| compound | symmetry | theory | formation energy [eV atom⁻¹] |
|---|---|---|---|
| Ga6B | P1, #1 | r²SCAN | 0.1 |
| RuGa2OS2 | Pc, #7 | r2SCAN+rVV10 | -1.0 |